Computed values

r²SCAN gives K3 Mo1 O7 P1 (space group C2/m, monoclinic) an isochoric specific heat at 298 K of 0.627 J/(g K).